First-principles data

Within detailed balance with unit sticking on rev-vdW-DF2, Al(CH3CH(CH2)CH3)2Cp adsorbed on Al-terminated Al3Ta(110) (remark: this method missed its lab check on binding energies; some starts fell apart, so it may be short-lived) is found to have a log10 of the rate constant for desorption in s⁻¹ at 200 °C of 8.4, a log10 of the rate constant for desorption in s⁻¹ at 300 °C of 10.3 and a log10 of the rate constant for desorption in s⁻¹ at 400 °C of 11.6.

cyclo[CH2CH2CH2CH2CHCH] adsorbed on Co(0001) was studied in detailed balance with unit sticking on r2SCAN+rVV10//rev-vdW-DF2 (remark: the same calculation in rev-vdW-DF2 missed its lab check on binding energies), where its log10 of the rate constant for desorption in s⁻¹ at 200 °C equals 3.6, its log10 of the rate constant for desorption in s⁻¹ at 300 °C equals 6.0 and its log10 of the rate constant for desorption in s⁻¹ at 400 °C equals 7.7.

1,3-cyclohexadiene adsorbed on Ir(111) (chd: 1,3-cyclohexadiene) was studied in detailed balance with unit sticking on rev-vdW-DF2 (remark: this method missed its lab check on binding energies), where its log10 of the rate constant for desorption in s⁻¹ at 200 °C equals -7.9, its log10 of the rate constant for desorption in s⁻¹ at 300 °C equals -3.2 and its log10 of the rate constant for desorption in s⁻¹ at 400 °C equals 0.0.

Within detailed balance with unit sticking on r2SCAN+rVV10//rev-vdW-DF2, the CH3OH/Ru(10-15) adsorption system (remark: the same calculation in rev-vdW-DF2 missed its lab check on binding energies) is found to have a log10 of the rate constant for desorption in s⁻¹ at 200 °C of 4.0, a log10 of the rate constant for desorption in s⁻¹ at 300 °C of 6.1 and a log10 of the rate constant for desorption in s⁻¹ at 400 °C of 7.5.

Within detailed balance with unit sticking on r2SCAN+rVV10//rev-vdW-DF2, the SiCl2/Rh(211) adsorption system (remark: the same calculation in rev-vdW-DF2 missed its lab check on binding energies; some starts fell apart, so it may be short-lived; the slab's lower magnetic state isn't used) is found to have a log10 of the rate constant for desorption in s⁻¹ at 200 °C of -30.2, a log10 of the rate constant for desorption in s⁻¹ at 300 °C of -22.0 and a log10 of the rate constant for desorption in s⁻¹ at 400 °C of -16.3.

HCOOH adsorbed on Ni(111) was studied in detailed balance with unit sticking on optB88-vdW//rev-vdW-DF2 (remark: the same calculation in rev-vdW-DF2 missed its lab check on binding energies), where its log10 of the rate constant for desorption in s⁻¹ at 200 °C equals 9.2, its log10 of the rate constant for desorption in s⁻¹ at 300 °C equals 10.4 and its log10 of the rate constant for desorption in s⁻¹ at 400 °C equals 11.2.

SiCl3F* on Si-terminated t-MoSi2(112) was studied in detailed balance with unit sticking on r2SCAN+rVV10//rev-vdW-DF2 (remark: the same calculation in rev-vdW-DF2 missed its lab check on binding energies), where its log10 of the rate constant for desorption in s⁻¹ at 200 °C equals 12.4, its log10 of the rate constant for desorption in s⁻¹ at 300 °C equals 12.9 and its log10 of the rate constant for desorption in s⁻¹ at 400 °C equals 13.3.

Within detailed balance with unit sticking on rev-vdW-DF2, HI adsorbed on the Si-terminated TiSi(210) surface (b < c < a) (remark: this method missed its lab check on binding energies) is found to have a log10 of the rate constant for desorption in s⁻¹ at 200 °C of 8.3, a log10 of the rate constant for desorption in s⁻¹ at 300 °C of 9.4 and a log10 of the rate constant for desorption in s⁻¹ at 400 °C of 10.1.

Within detailed balance with unit sticking on RPBE//rev-vdW-DF2, atomic F adsorbed on Ni/Si-terminated NiSi(010) (axes b < a < c) (remark: the same calculation in rev-vdW-DF2 missed its lab check on binding energies) is found to have a log10 of the rate constant for desorption in s⁻¹ at 200 °C of -38.0, a log10 of the rate constant for desorption in s⁻¹ at 300 °C of -28.9 and a log10 of the rate constant for desorption in s⁻¹ at 400 °C of -22.4.

atomic Cl adsorbed on Si-terminated C49-TiSi2(021) (axes a < c < b) was studied in detailed balance with unit sticking on rev-vdW-DF2 (remark: this method missed its lab check on binding energies), where its log10 of the rate constant for desorption in s⁻¹ at 200 °C equals -25.3, its log10 of the rate constant for desorption in s⁻¹ at 300 °C equals -18.3 and its log10 of the rate constant for desorption in s⁻¹ at 400 °C equals -13.5.

Within detailed balance with unit sticking on r2SCAN+rVV10//rev-vdW-DF2, SiHCl3 adsorbed on Cu(111) (remark: the same calculation in rev-vdW-DF2 missed its lab check on binding energies) is found to have a log10 of the rate constant for desorption in s⁻¹ at 200 °C of 11.1, a log10 of the rate constant for desorption in s⁻¹ at 300 °C of 11.9 and a log10 of the rate constant for desorption in s⁻¹ at 400 °C of 12.3.

Within detailed balance with unit sticking on rev-vdW-DF2, BHCl2 adsorbed on W(110) (remark: this method missed its lab check on binding energies) is found to have a log10 of the rate constant for desorption in s⁻¹ at 200 °C of -8.4, a log10 of the rate constant for desorption in s⁻¹ at 300 °C of -4.0 and a log10 of the rate constant for desorption in s⁻¹ at 400 °C of -0.9.

Within detailed balance with unit sticking on optB88-vdW//rev-vdW-DF2, Si2Cl6* on Si-terminated CoSi2(111) (remark: the same calculation in rev-vdW-DF2 missed its lab check on binding energies) is found to have a log10 of the rate constant for desorption in s⁻¹ at 200 °C of 10.8, a log10 of the rate constant for desorption in s⁻¹ at 300 °C of 11.8 and a log10 of the rate constant for desorption in s⁻¹ at 400 °C of 12.5.

Si3H8 adsorbed on Si-terminated PtSi(011) (axes b < a < c) was studied in detailed balance with unit sticking on optB88-vdW//rev-vdW-DF2 (remark: the same calculation in rev-vdW-DF2 missed its lab check on binding energies), where its log10 of the rate constant for desorption in s⁻¹ at 200 °C equals 10.7, its log10 of the rate constant for desorption in s⁻¹ at 300 °C equals 11.6 and its log10 of the rate constant for desorption in s⁻¹ at 400 °C equals 12.2.

Within detailed balance with unit sticking on rev-vdW-DF2, Mo(321) slab with adsorbed atomic Cl (remark: this method missed its lab check on binding energies) is found to have a log10 of the rate constant for desorption in s⁻¹ at 200 °C of -35.3, a log10 of the rate constant for desorption in s⁻¹ at 300 °C of -26.7 and a log10 of the rate constant for desorption in s⁻¹ at 400 °C of -20.6.

Within detailed balance with unit sticking on optB88-vdW//rev-vdW-DF2, cyclo[CH2CH2CH2CH2CH2] adsorbed on Al/Rh-terminated RhAl(110) (remark: the same calculation in rev-vdW-DF2 missed its lab check on binding energies) is found to have a log10 of the rate constant for desorption in s⁻¹ at 200 °C of 9.6, a log10 of the rate constant for desorption in s⁻¹ at 300 °C of 10.7 and a log10 of the rate constant for desorption in s⁻¹ at 400 °C of 11.5.

HI adsorbed on Ru/Si-terminated CsCl-type RuSi(110) was studied in detailed balance with unit sticking on r2SCAN+rVV10//rev-vdW-DF2 (remark: the same calculation in rev-vdW-DF2 missed its lab check on binding energies), where its log10 of the rate constant for desorption in s⁻¹ at 200 °C equals 8.3, its log10 of the rate constant for desorption in s⁻¹ at 300 °C equals 9.4 and its log10 of the rate constant for desorption in s⁻¹ at 400 °C equals 10.1.

Within detailed balance with unit sticking on optB88-vdW//rev-vdW-DF2, NbF4* on Si-terminated NbSi2(10-12) (remark: the same calculation in rev-vdW-DF2 missed its lab check on binding energies; some starts fell apart, so it may be short-lived) is found to have a log10 of the rate constant for desorption in s⁻¹ at 200 °C of -5.1, a log10 of the rate constant for desorption in s⁻¹ at 300 °C of -1.2 and a log10 of the rate constant for desorption in s⁻¹ at 400 °C of 1.5.

Within detailed balance with unit sticking on r2SCAN+rVV10//rev-vdW-DF2, MoCl5 bound to the (001) face of β-Mo2N terminated by both molybdenum and nitrogen (remark: the same calculation in rev-vdW-DF2 missed its lab check on binding energies; may include the slab's own magnetism) is found to have a log10 of the rate constant for desorption in s⁻¹ at 200 °C of -60.2, a log10 of the rate constant for desorption in s⁻¹ at 300 °C of -46.4 and a log10 of the rate constant for desorption in s⁻¹ at 400 °C of -36.7.

N2 on Co/Si-terminated CoSi(100) was studied in detailed balance with unit sticking on rev-vdW-DF2 (remark: this method missed its lab check on binding energies), where its log10 of the rate constant for desorption in s⁻¹ at 200 °C equals 5.4, its log10 of the rate constant for desorption in s⁻¹ at 300 °C equals 7.1 and its log10 of the rate constant for desorption in s⁻¹ at 400 °C equals 8.3.

Al(CH3CH(CH3)O)(C2H5)2* on Al-terminated γ-TiAl(110) was studied in detailed balance with unit sticking on rev-vdW-DF2 (remark: this method missed its lab check on binding energies; some starts fell apart, so it may be short-lived), where its log10 of the rate constant for desorption in s⁻¹ at 200 °C equals -1.2, its log10 of the rate constant for desorption in s⁻¹ at 300 °C equals 2.5 and its log10 of the rate constant for desorption in s⁻¹ at 400 °C equals 5.0.

Al(CH3)Cl2 adsorbed on Al/Sc-terminated Al3Sc(111) was studied in detailed balance with unit sticking on optB88-vdW//rev-vdW-DF2 (remark: the same calculation in rev-vdW-DF2 missed its lab check on binding energies), where its log10 of the rate constant for desorption in s⁻¹ at 200 °C equals -1.0, its log10 of the rate constant for desorption in s⁻¹ at 300 °C equals 2.0 and its log10 of the rate constant for desorption in s⁻¹ at 400 °C equals 4.1.

(CH3)2NNH2 on N/Ti-terminated TiN(100) was studied in detailed balance with unit sticking on optB88-vdW//rev-vdW-DF2 (remark: the same calculation in rev-vdW-DF2 missed its lab check on binding energies), where its log10 of the rate constant for desorption in s⁻¹ at 200 °C equals 5.3, its log10 of the rate constant for desorption in s⁻¹ at 300 °C equals 7.4 and its log10 of the rate constant for desorption in s⁻¹ at 400 °C equals 8.9.

AlF2I on Al/Ni-terminated NiAl(110) was studied in detailed balance with unit sticking on rev-vdW-DF2 (remark: this method missed its lab check on binding energies; a bond is so stretched that an adsorbate may be little more than its pieces), where its log10 of the rate constant for desorption in s⁻¹ at 200 °C equals -4.4, its log10 of the rate constant for desorption in s⁻¹ at 300 °C equals -0.8 and its log10 of the rate constant for desorption in s⁻¹ at 400 °C equals 1.8.